Computed values

a-GaZnO (Ga:Zn = 1:1), O atom (bonded to 2 Ga and 2 Zn; to 2 Ga and 1 Zn without the defect; 3.77 Å from the defect) at interstitial H (charge +1; as a hydroxyl; nearest metals Ga at 2.4 Å, Ga at 2.5 Å, Ga at 2.6 Å, Zn at 2.9 Å and Zn at 3.1 Å) | r2SCAN (remark: not checked against measurements; a learned potential made the glass; includes a lasting rearrangement of the glass; without the cell's charged background, about 0.2 eV higher per unit of positive charge; with the core hole its sign may differ) | initial-state O 1s binding-energy shift (relative to its element's mean in the defect-free film): 0.27 eV | initial-state O 1s binding-energy shift (relative to the same atom without the defect): 0.06 eV
a-InZnO (In:Zn = 5:1), O atom (bonded to 3 In; to 4 In without the defect; 2.52 Å from the defect) at interstitial H (charge -1; as H on metal; nearest metals In at 1.7 Å, In at 2.5 Å, In at 3.1 Å, In at 3.3 Å and In at 3.4 Å) | r2SCAN (remark: not checked against measurements; a learned potential made the glass; usually not the lowest form at this charge; includes a lasting rearrangement of the glass; without the cell's charged background, about 0.2 eV higher per unit of positive charge; with the core hole its sign may differ) | initial-state O 1s binding-energy shift (relative to its element's mean in the defect-free film): -0.05 eV | initial-state O 1s binding-energy shift (relative to the same atom without the defect): -0.35 eV
a-GaZnO (Ga:Zn = 1:5), O atom (bonded to 2 Ga and 2 Zn; 3.73 Å from the defect) at an O vacancy holding one H (charge +1; as H on metal; the missing O was bonded to 1 Ga and 3 Zn; nearest metals Zn at 1.9 Å, Ga at 2.0 Å, Zn at 2.0 Å, Zn at 2.4 Å and Zn at 3.1 Å) | r2SCAN (remark: not checked against measurements; a learned potential made the glass; without the cell's charged background, about 0.2 eV higher per unit of positive charge; with the core hole its sign may differ) | initial-state O 1s binding-energy shift (relative to its element's mean in the defect-free film): 0.80 eV | initial-state O 1s binding-energy shift (relative to the same atom without the defect): 0.04 eV
a-InZnO (In:Zn = 1:5), O atom (bonded to 4 Zn; 2.69 Å from the defect) at an O vacancy (charge +2; the missing O was bonded to 4 Zn; nearest metals Zn at 1.9 Å, Zn at 2.0 Å, Zn at 2.1 Å, Zn at 2.9 Å and Zn at 3.3 Å) | r2SCAN (remark: not checked against measurements; a learned potential made the glass; without the cell's charged background, about 0.2 eV higher per unit of positive charge; with the core hole its sign may differ) | initial-state O 1s binding-energy shift (relative to its element's mean in the defect-free film): 0.54 eV | initial-state O 1s binding-energy shift (relative to the same atom without the defect): 0.18 eV
amorphous 1:1:4 indium-gallium-zinc oxide, O atom (neighbours Zn at 1.96 Å (which has 4 O), Zn at 1.99 Å (3 O), In at 2.11 Å (5 O), In at 2.46 Å (6 O); 3.05 Å from the defect) at interstitial H (charge -1; as H on metal; nearest metals Zn at 1.6 Å, Zn at 1.7 Å, Ga at 3.0 Å, Ga at 3.1 Å and Zn at 3.6 Å) | r2SCAN (remark: not checked against measurements; a learned potential made the glass; usually not the lowest form at this charge; without the cell's charged background, about 0.2 eV higher per unit of positive charge; with the core hole its sign may differ) | initial-state O 1s binding-energy shift (relative to its element's mean in the defect-free film): -0.07 eV | initial-state O 1s binding-energy shift (relative to the same atom without the defect): 0.27 eV
amorphous In-Ga oxide (In:Ga = 1:2), O atom (bonded to 2 In and 2 Ga; 3.54 Å from the defect) at interstitial H (charge -1; as a hydroxyl; nearest metals Ga at 2.3 Å, Ga at 2.5 Å, In at 2.5 Å, Ga at 2.9 Å and In at 3.0 Å) | r2SCAN (remark: not checked against measurements; a learned potential made the glass; metals trap two of the electrons, and in HSE06 such forms are almost never as stable as charge +1; includes a lasting rearrangement of the glass; without the cell's charged background, about 0.2 eV higher per unit of positive charge; with the core hole its sign may differ) | initial-state O 1s binding-energy shift (relative to its element's mean in the defect-free film): 0.13 eV | initial-state O 1s binding-energy shift (relative to the same atom without the defect): 0.17 eV
amorphous Ga-Zn oxide (Ga:Zn = 1:2), O atom (bonded to 1 Ga and 3 Zn; 3.03 Å from the defect) at interstitial H (charge -1; as a hydroxyl; nearest metals Zn at 2.2 Å, Zn at 2.4 Å, Zn at 2.4 Å, Zn at 2.4 Å and Zn at 2.7 Å) | r2SCAN (remark: not checked against measurements; a learned potential made the glass; metals trap two of the electrons, and in HSE06 such forms are almost never as stable as charge +1; includes a lasting rearrangement of the glass; without the cell's charged background, about 0.2 eV higher per unit of positive charge; with the core hole its sign may differ) | initial-state O 1s binding-energy shift (relative to its element's mean in the defect-free film): 0.48 eV | initial-state O 1s binding-energy shift (relative to the same atom without the defect): 0.46 eV
a-GaZnO (Ga:Zn = 5:1), O atom (bonded to 3 Ga; to 2 Ga without the defect; 2.51 Å from the defect) at an O vacancy (charge 0; the missing O was bonded to 3 Ga and 1 Zn; nearest metals Ga at 1.6 Å, Ga at 1.8 Å, Ga at 2.1 Å, Zn at 2.7 Å and Ga at 3.5 Å) | r2SCAN (remark: not checked against measurements; a learned potential made the glass; with the core hole its sign may differ) | initial-state O 1s binding-energy shift (relative to its element's mean in the defect-free film): 0.28 eV | initial-state O 1s binding-energy shift (relative to the same atom without the defect): 0.29 eV